With PBE, we obtain for Cd<sub>4</sub>MgZnSe<sub>2</sub>Te<sub>4</sub> (P3m1, No. 156) an average electron effective mass of 0.08 m_e. With PBE+D3(BJ), we obtain for Ti3SnSi4S16 (I-4m2) an average electron effective mass of 0.59 m_e. With PBEsol, we obtain for Pb<sub>3</sub>S<sub>2</sub>Se (Immm, No. 71) (remark: doubtful: the gap is so narrow that the bands may be inverted) an average electron effective mass of 0.11 m_e. Calculations on an atomically thin sheet of Bi<sub>3</sub>SbSeTe<sub>5</sub> (Cm, No. 8) (2-layer-thick film) with LDA yield an average electron effective mass of 0.09 m_e. With rev-vdW-DF2, we obtain for GeSb2Se4 (R3m) (remark: doubtful: the gap is so narrow that the bands may be inverted) an average electron effective mass of 0.17 m_e. Calculations on ZnSnO<sub>3</sub> (zinc tin oxide) (C2/m, No. 12) with PBE+D3 yield an average electron effective mass of 0.15 m_e. Calculations on La<sub>3</sub>YO<sub>4</sub>I<sub>4</sub> (I4mm, No. 107) with PBE+D3(BJ) yield an average electron effective mass of 0.88 m_e. Calculations on W<sub>2</sub>Mo<sub>2</sub>TeS<sub>3</sub>Se<sub>4</sub> (Pm, No. 6) with revTPSS (remark: doubtful) yield an average electron effective mass of 0.67 m_e. Calculations on a sheet of Sn2BiNbO6 (R3) (2 layers) with MS2 yield an average electron effective mass of 1.40 m_e. Experimentally, SiO2 (amorphous) has an electron mass of 0.5 m_e (film, tunnelling effective mass, thermally grown thin oxide, Fowler-Nordheim tunnelling). With PBEsol, we obtain for SiO<sub>2</sub> (P6<sub>2</sub>22, No. 180) an average electron effective mass of 0.52 m_e. Calculations on an atomically thin sheet of ZnPS<sub>3</sub> (C2/m, No. 12) (2-layer-thick film) with PBE+D3(BJ) yield an average electron effective mass of 0.24 m_e. With PBEsol, we obtain for InGa4Al3As8 (Pm) an average electron effective mass of 0.05 m_e. Calculations on MgCd2Cl6 (P-31m) with GLLB-SC yield an average electron effective mass of 0.47 m_e. With PBEsol, we obtain for Mg<sub>2</sub>Zn<sub>3</sub>CdSSe<sub>5</sub> (P3m1, No. 156) an average electron effective mass of 0.13 m_e. With LDA, we obtain for K<sub>4</sub>Na<sub>4</sub>O<sub>2</sub>I<sub>3</sub>Cl (Amm2, No. 38) an average electron effective mass of 0.32 m_e. Calculations on InP<sub>3</sub>O<sub>9</sub> (Cc, No. 9) with LDA yield an average electron effective mass of 0.63 m_e. Calculations on an atomically thin sheet of WS<sub>2</sub> (tungsten sulfide) (P6<sub>3</sub>/mmc, No. 194) (2-layer-thick film) with GLLB-SC yield an average electron effective mass of 0.62 m_e. Calculations on hexagonal Y<sub>2</sub>O<sub>3</sub> (P-3m1, No. 164) with vdW-DF-C09 yield an average electron effective mass of 0.78 m_e. With rev-vdW-DF2, we obtain for Hf<sub>3</sub>Se<sub>5</sub>S (P31m, No. 157) an average electron effective mass of 0.46 m_e. With PBEsol, we obtain for MgZnSc<sub>4</sub>Se<sub>8</sub> (magnesium zinc scandium selenide) (F-43m, No. 216) an average electron effective mass of 0.25 m_e. Calculations on MgCd<sub>2</sub>Te<sub>3</sub> (magnesium cadmium telluride) (Cm, No. 8) with PBE+D3(BJ) yield an average electron effective mass of 0.09 m_e. With LDA, we obtain for Sb<sub>8</sub>Te<sub>4</sub>SeS<sub>7</sub> (Pm, No. 6) an average electron effective mass of 0.24 m_e. Calculations on an atomically thin sheet of 2H-WTe<sub>2</sub> (2-layer-thick film) with LDA (VWN) yield an average electron effective mass of 0.46 m_e. Calculations on Cd<sub>3</sub>InGaSnO<sub>8</sub> (Cm, No. 8) with PBEsol yield an average electron effective mass of 0.13 m_e. With r²SCAN+rVV10, we obtain for an atomically thin sheet of Sb<sub>4</sub>Se<sub>3</sub>Te<sub>3</sub> (P2/m, No. 10) (1 monolayer) an average electron effective mass of 0.13 m_e. With PBE, we obtain for YSc4AlInN7 (Cm) an average electron effective mass of 0.37 m_e. Calculations on In3Al2GaP2As4 (C2) with PBE yield an average electron effective mass of 0.05 m_e. Calculations on W<sub>2</sub>MoS<sub>4</sub>Se<sub>2</sub> (Cm, No. 8) with rev-vdW-DF2 (remark: doubtful) yield an average electron effective mass of 0.59 m_e. Calculations on InGa<sub>3</sub>Se<sub>2</sub>S<sub>2</sub> (P3m1, No. 156) with LDA yield an average electron effective mass of 0.13 m_e. Calculations on BaSrZrTiO<sub>6</sub> (F-43m, No. 216) with PBEsol yield an average electron effective mass of 0.58 m_e. Calculations on ScAl2In3N6 (Cm) with PBE yield an average electron effective mass of 0.18 m_e. Calculations on Na<sub>3</sub>LiNb<sub>4</sub>O<sub>12</sub> (sodium lithium niobium oxide) (R3, No. 146) with PBE yield an average electron effective mass of 2.32 m_e.